Simulation summary

We ran rSCAN on palladium fluoride (PdF₂) (Fm3̄m) and found that its E_f is -1.03 eV per atom. Experimentally, PdF2 (phase not stated) has a formation enthalpy of -112 kcal/mol (298 K).